Calculated properties

compound & symmetry & case & method & result \\
\hline
K$_{2}$FeRuO$_{6}$ & R3m & - & HSE06 & largest spin moment on one atom 1.912 μB \\
orthorhombic TiPd martensite(100) surface & - & 9.1 Å thick & HSE12s & work function 4.07 eV \\